First-principles data

According to r²SCAN+rVV10, Sc₄SbS₃ (space group No. 166) has a Wulff-averaged surface energy of 0.725 J/m², a dominant facet family's share of the equilibrium crystal shape (ECS) area of 100 %, a Wulff shape flatness of 1, an elongation of the equilibrium crystal habit of 1.01, a Wulff crystal sphericity of 0.81 and a formation energy ΔEf for a 5 nm crystallite of -1.728 eV/atom.
At the r²SCAN+rVV10 level, CdI2-type hafnium ditelluride shows a Wulff-averaged surface energy of 0.35 J/m², a dominant facet family's share of the equilibrium crystal shape (ECS) area of 56 %, a Wulff shape flatness of 3.45, an elongation of the equilibrium crystal habit of 1, a Wulff crystal sphericity of 0.73 and a formation energy ΔEf for a 5 nm crystallite of -0.872 eV/atom.
According to r2SCAN, MnNi6Al (space group Fm-3m) has a Wulff-averaged surface energy of 2.26 J/m², a dominant facet family's share of the equilibrium crystal shape (ECS) area of 56 %, a Wulff shape flatness of 1, an elongation of the equilibrium crystal habit of 1, a Wulff crystal sphericity of 0.94 and a formation energy ΔEf for a 5 nm crystallite of -0.099 eV/atom.
At the PBEsol level, Au₂Ga (space group No. 36) shows a Wulff-averaged surface energy of 0.87 J/m², a dominant facet family's share of the equilibrium crystal shape (ECS) area of 36 %, a Wulff shape flatness of 1.325, an elongation of the equilibrium crystal habit of 1.05, a Wulff crystal sphericity of 0.94 and a formation energy ΔEf for a 5 nm crystallite of -0.059 eV/atom.
At the r2SCAN level, InSn₂Te₃ (space group No. 164) (face: (0 0 1)) shows a Wulff-averaged surface energy of 0.21 J/m², a dominant facet family's share of the equilibrium crystal shape (ECS) area of 55 %, a Wulff shape flatness of 1.1, an elongation of the equilibrium crystal habit of 1, a Wulff crystal sphericity of 0.92 and a formation energy ΔEf for a 5 nm crystallite of -0.238 eV/atom.
According to r²SCAN+rVV10, Hg₂Tl₇ (space group No. 12) has a Wulff-averaged surface energy of 0.479 J/m², a dominant facet family's share of the equilibrium crystal shape (ECS) area of 24 %, a Wulff shape flatness of 1.01, an elongation of the equilibrium crystal habit of 1.02, a Wulff crystal sphericity of 0.94 and a formation energy ΔEf for a 5 nm crystallite of 0.106 eV/atom.
According to PBEsol, Y₂TiN₃ (space group No. 71) has a Wulff-averaged surface energy of 1.06 J/m², a Wulff shape flatness of 1.007, an elongation of the equilibrium crystal habit of 1.04, a Wulff crystal sphericity of 0.82 and a formation energy ΔEf for a 5 nm crystallite of -1.615 eV/atom.
At the r²SCAN+D3 level, Ta₂Te₃ (space group No. 12) shows a Wulff-averaged surface energy of 0.48 J/m², a dominant facet family's share of the equilibrium crystal shape (ECS) area of 60 %, a Wulff shape flatness of 3.28, an elongation of the equilibrium crystal habit of 1.17, a Wulff crystal sphericity of 0.72 and a formation energy ΔEf for a 5 nm crystallite of -0.284 eV/atom.
According to r2SCAN, Sc₃Hf₂Si₄ (space group No. 62) has a Wulff-averaged surface energy of 1.64 J/m², a dominant facet family's share of the equilibrium crystal shape (ECS) area of 20 %, a Wulff shape flatness of 1.021, an elongation of the equilibrium crystal habit of 1.05, a Wulff crystal sphericity of 0.96 and a formation energy ΔEf for a 5 nm crystallite of -0.577 eV/atom.
According to r2SCAN, Y3InO6 (space group Ia-3) has a Wulff-averaged surface energy of 1.01 J/m², a dominant facet family's share of the equilibrium crystal shape (ECS) area of 100 %, a Wulff shape flatness of 1, an elongation of the equilibrium crystal habit of 1, a Wulff crystal sphericity of 0.85 and a formation energy ΔEf for a 5 nm crystallite of -3.207 eV/atom.
At the r²SCAN+rVV10 level, Li₃Hg₃Sn (space group No. 160) shows a Wulff-averaged surface energy of 0.63 J/m², a dominant facet family's share of the equilibrium crystal shape (ECS) area of 30 %, a Wulff shape flatness of 1, an elongation of the equilibrium crystal habit of 1.01, a Wulff crystal sphericity of 0.96 and a formation energy ΔEf for a 5 nm crystallite of -0.212 eV/atom.
According to r2SCAN, Zr₂N (space group No. 141) has a Wulff-averaged surface energy of 1.975 J/m², a dominant facet family's share of the equilibrium crystal shape (ECS) area of 45 %, a Wulff shape flatness of 1, an elongation of the equilibrium crystal habit of 1.02, a Wulff crystal sphericity of 0.90 and a formation energy ΔEf for a 5 nm crystallite of -1.106 eV/atom.